(100)-oriented Mg10Ir19B16 surface (I-43m, cubic), terminated by 2 B, with 2 B and 2 Ir beneath | r²SCAN | work function φ: 4.68 eV
(0001)-oriented Mn5Ge3 surface (P6_3/mcm, hexagonal), terminated by half a plane of Mn, with Mn3Ge3 beneath | r²SCAN | mean tensile surface stress (τ11 + τ22)/2: 0.4 N/m
(010)-oriented FeSn(PO4)2 surface (P2_1/m, monoclinic), terminated by 2 O, with FeSnP2O4 beneath, from the bulk band edges | r2SCAN+U | ionization energy: 6.60 eV
monoclinic indium monoselenide, nitrogen dopant on a selenium site, growth conditions giving the lowest defect formation energy | r2SCAN+rVV10 with HSE06 band edges | defect formation energy with EF halfway between the VBM and CBM: 2.38 eV